Computed values

Formula, Symmetry, Case, Functional, Enthalpy of formation [eV/atom]
Pt2ZrS6, "C2/m, no. 12", "two-dimensional crystal, 1-layer", SevenNet-l3i5+D3(BJ) (machine-learned potential), -0.7
ZrCu3LiSe4, "P-43m, no. 215", -, SevenNet-0 (machine-learned potential), -0.7